First-principles data

Compound; Symmetry; Method; Result
AgZn2GaO4; I-42m; phonons at Γ and the response to a field (r2SCAN); "static dielectric constant used in AMSET 10.0; effective phonon energy for polar optical scattering 58 meV"
Sc2Ni3; Cmce; r2SCAN, from the Fermi surface; ⟨ωp⟩ 2.63 eV